[hybrid DFT (HSE06)] MgAg2GeSe4 (space group I-4), +1.6% [100] uniaxial strain, lateral dimensions fixed: computed direct band gap = 1.563 eV, ΔE vs. the undeformed cell = 1.300 meV/atom, applied uniaxial stress (σ > 0 for tension) = 0.985 GPa
[hybrid DFT (HSE06)] ordered Sr0.5Ca0.5ClBr (space group P-1): computed direct band gap = 6.221 eV